{"formula": "InGaZnO4 (amorphous, quench rate = 3 K/ps)", "case": "In atom (bonded to 6 O; 3.94 Å from the defect) at interstitial H (charge -1; as H on metal; nearest metals Ga at 1.6 Å, Zn at 1.8 Å, Zn at 2.5 Å, Ga at 2.6 Å and Zn at 2.7 Å)", "xc": "r2SCAN meta-GGA", "remark": "not checked against measurements; a learned potential made the glass; usually not the lowest form at this charge; without the cell's charged background, about 0.2 eV higher per unit of positive charge; with the core hole its sign may differ", "initial-state In 1s core-level binding energy shift relative to the In average in the defect-free film [eV]": -0.06, "defect-induced initial-state shift in the In 1s binding energy of the same atom [eV]": -0.07}